r²SCAN predicts that CoPd₅Sb₃ [Amm2] has a density of 10.33 g/cm3, a ΔE vs. competing phases of 98 meV atom⁻¹, a cohesive energy per atom of 3.95 eV per atom and a density of states at the Fermi level of 0.44 per eV per atom.
r²SCAN gives Sc₁₆PtGa₆Al₉ [Fm-3m] a density of 4.33 g/cm3, a ΔE vs. competing phases of 82 meV atom⁻¹, a cohesive energy per atom of 4.30 eV per atom and a density of states at the Fermi level of 0.35 per eV per atom.
r²SCAN predicts that TiW₃N₄ [Pm-3m] has a density of 13.57 g/cm3, a ΔE vs. competing phases of 539 meV atom⁻¹ and a density of states at the Fermi level of 0.58 per eV per atom.
r²SCAN+rVV10 predicts that BiInSe₃ [P3] (spin polarisation off) has a density of 6.50 g/cm3 and a cohesive energy per atom of 3.20 eV per atom.
r²SCAN+U gives YCu₂O₄ [C2/c] a density of 6.11 g/cm3.
r²SCAN+rVV10 predicts that HfO(C2O4) [C2/c] has a density of 4.79 g/cm3, a ΔE vs. competing phases of 102 meV atom⁻¹ and a cohesive energy per atom of 6.67 eV per atom.
r²SCAN predicts that AlTi₂N₃ [R3m] has a density of 4.58 g/cm3, a ΔE vs. competing phases of 165 meV atom⁻¹, a cohesive energy per atom of 6.23 eV per atom and a density of states at the Fermi level of 0.29 per eV per atom.
r²SCAN+rVV10 predicts that Cu₂Fe₂WS₅ [P-1] has a density of 5.65 g/cm3, a ΔE vs. competing phases of 91 meV atom⁻¹, a cohesive energy per atom of 4.70 eV per atom and a density of states at the Fermi level of 0.17 per eV per atom.
r²SCAN+rVV10 predicts that Zn₃Bi₂ [P4₂/nmc] (spin polarisation off) has a density of 7.77 g/cm3, a cohesive energy per atom of 1.85 eV per atom and a density of states at the Fermi level of 0.096 per eV per atom.
r²SCAN gives Nd₂Tb₄O₈(O₂) [P-1] a density of 7.91 g/cm3 and a ΔE vs. competing phases of 58 meV atom⁻¹.
r²SCAN predicts that Mn₂Au₃Si [Cmcm] has a density of 12.32 g/cm3, a ΔE vs. competing phases of 116 meV atom⁻¹, a cohesive energy per atom of 3.73 eV per atom and a density of states at the Fermi level of 0.30 per eV per atom.
r²SCAN+rVV10 predicts that ZnGa(CN2)N [P3m1] has a density of 4.53 g/cm3, a ΔE vs. competing phases of 65 meV atom⁻¹ and a cohesive energy per atom of 4.75 eV per atom.
r²SCAN gives Gd₄PdO₇ [C2/m] a density of 8.53 g/cm3, a ΔE vs. competing phases of 49 meV atom⁻¹ and a cohesive energy per atom of 6.50 eV per atom.
r²SCAN+U gives Mg₃Co₉Si₁₆O₃₉(CN)F₉ [P1] a density of 2.65 g/cm3 and a ΔE vs. competing phases of 32 meV atom⁻¹.
r²SCAN predicts that CdAuS₂ [Cmmm] has a density of 7.68 g/cm3, a cohesive energy per atom of 2.98 eV per atom and a density of states at the Fermi level of 0.051 per eV per atom.
r²SCAN predicts that AuBO₂ [I-4m2] has a density of 9.94 g/cm3, a ΔE vs. competing phases of 282 meV atom⁻¹ and a cohesive energy per atom of 5.16 eV per atom.
r²SCAN+rVV10 predicts that RhZn₃Sb₃ [C2/m] has a density of 7.39 g/cm3, a ΔE vs. competing phases of 84 meV atom⁻¹, a cohesive energy per atom of 2.93 eV per atom and a density of states at the Fermi level of 0.27 per eV per atom.
r²SCAN gives Mn₃Rh₄Ge [R-3m] a density of 9.65 g/cm3, a ΔE vs. competing phases of 193 meV atom⁻¹, a cohesive energy per atom of 4.77 eV per atom and a density of states at the Fermi level of 0.63 per eV per atom.
r²SCAN gives Gd2Ge2O7 [P1] a density of 6.63 g/cm3, a ΔE vs. competing phases of 8 meV atom⁻¹ and a cohesive energy per atom of 6.02 eV per atom. As measured, Gd2Ge2O7 (phase not stated) has a density of 6.7 g/cm³.
r²SCAN+rVV10 gives InCr₂BS₆ [C2/m] a density of 3.73 g/cm3, a ΔE vs. competing phases of 65 meV atom⁻¹ and a cohesive energy per atom of 4.27 eV per atom.
r²SCAN+U predicts that Mg₇FeV₆O₁₄ [P-1] has a density of 4.63 g/cm3 and a ΔE vs. competing phases of 49 meV atom⁻¹.
r²SCAN gives TiFeCoSi [F-43m] a density of 6.83 g/cm3, a ΔE vs. competing phases of 37 meV atom⁻¹, a cohesive energy per atom of 5.25 eV per atom and a density of states at the Fermi level of 0.26 per eV per atom.
r²SCAN+rVV10 predicts that K₂SiC₂₃N(PF₆)F₆ [Pm] has a density of 2.29 g/cm3, a ΔE vs. competing phases of 34 meV atom⁻¹ and a cohesive energy per atom of 6.32 eV per atom.
r²SCAN predicts that In₄WO₅ [P2₁] has a density of 7.15 g/cm3, a ΔE vs. competing phases of 69 meV atom⁻¹, a cohesive energy per atom of 4.67 eV per atom and a density of states at the Fermi level of 0.07 per eV per atom.
r²SCAN+U predicts that Pr₂Co₂O₇ [Fd-3m] has a density of 6.44 g/cm3 and a ΔE vs. competing phases of 176 meV atom⁻¹.
r²SCAN+U gives Ba3MnAsF5 [P63mc] a density of 4.89 g/cm3 and a ΔE vs. competing phases of 69 meV atom⁻¹.
r²SCAN+U+rVV10 predicts that CoCrF₇ [C2/m] has a density of 3.83 g/cm3 and a ΔE vs. competing phases of 34 meV atom⁻¹.
r²SCAN gives TiC₁₀ [Cmmm] a density of 2.83 g/cm3, a ΔE vs. competing phases of 266 meV atom⁻¹, a cohesive energy per atom of 7.26 eV per atom and a density of states at the Fermi level of 0.14 per eV per atom.
r²SCAN predicts that KCoO₂ [P1] has a density of 3.20 g/cm3, a ΔE vs. competing phases of 111 meV atom⁻¹ and a cohesive energy per atom of 4.18 eV per atom. In the lab, KCoO2 (tetragonal, P4/nmm) shows a density of 3.65 g/cm³ (powder, directly measured, not X-ray density).
r²SCAN+rVV10 gives Bi2PoTe2 [R-3m] a density of 8.23 g/cm3, a ΔE vs. competing phases of 1 meV atom⁻¹ and a cohesive energy per atom of 2.75 eV per atom.
r²SCAN predicts that LiCaP [P6₃/mmc] has a density of 2.24 g/cm3 and a cohesive energy per atom of 3.52 eV per atom.
PBEsol gives Nb₅Ga₃ [I4/mcm] a density of 8.50 g/cm3, a ΔE vs. competing phases of 8 meV atom⁻¹ and a density of states at the Fermi level of 0.59 per eV per atom.